Calculated properties

According to r2SCAN+rVV10, an F atom (in F5Mo; bonded to Mo, and to Hf of the surface; one of 2 alike) of the adsorbed product of the step MoF6 → MoF5* + F* on HfO$_{2}$(-111) (monoclinic, clean surface) (coverage 0.76 per nm²) (remark: the product may have lower forms) has a F-Mo bond distance of 2.09 Å, an adsorbate–surface F–Hf bond length of 2.08 Å and a Δz above the uppermost heavy atom of the adsorbate-free surface of 0.7 Å.

According to r2SCAN+rVV10, an F atom (bonded to Mo, and to Co of the surface; one of 3 alike) of intact adsorbed MoF6 on clean Co(0001) surface (coverage 1.19 per nm²) (remark: at best metastable, as a reacted form is lower) has a F-Mo bond distance of 1.97 Å, an adsorbate–surface F–Co bond length of 2.03 Å and a Δz above the uppermost heavy atom of the adsorbate-free surface of 2.1 Å.

According to r2SCAN+rVV10, an F atom (bonded to Mo, and to Mo of the surface) of intact adsorbed MoF6 on Mo(110) with one threefold-site O atom per two top-layer Mo atoms (2×1 periodicity) (coverage 0.89 per nm²) (remark: partly dissociated, with a bond stretched by over 18%; at best metastable, as a reacted form is lower; a bond of the surface opens) has a F-Mo bond distance of 1.99 Å, an adsorbate–surface F–Mo bond length of 2.20 Å and a Δz above the uppermost heavy atom of the adsorbate-free surface of 1.0 Å.

At the r2SCAN+rVV10 level, an F atom (bonded to Mo, and to W of the surface; one of 2 alike) of intact adsorbed MoF6 on clean W(110) surface (coverage 0.88 per nm²) (remark: partly dissociated, with a bond stretched by over 18%; at best metastable, as a reacted form is lower) shows a F-Mo bond distance of 2.14 Å, an adsorbate–surface F–W bond length of 2.01 Å and a Δz above the uppermost heavy atom of the adsorbate-free surface of 2.1 Å.